Simulation summary

## OH-terminated m-HfO₂(-111) (terminal OH: 2.3 nm⁻², bridging OH: 2.3 nm⁻²), surface Hf atom (bonded to 6 O, and to O of the adsorbate; 1.5 Å below the adsorbate-free surface's top heavy atom) beside the adsorbed product of the step O-AlMe(OiPr)* + H2O → O-Al(OH)(OiPr)* + CH4 (earlier: AlMe2(OiPr) monomer binds at O-H and loses Me as CH4), coverage 0.76 per nm²
r2SCAN ΔSCF on r2SCAN+rVV10 geometries results
remark: its lab check passed, but had no case like this; its calibration, in a metal, may not carry over; the product may have lower forms; less sure for a transition metal in a compound
binding energy E_b of the hafnium 4f7/2 level with respect to the vacuum level of the surface without adsorbates (calibrated to one measured line): 21.56 eV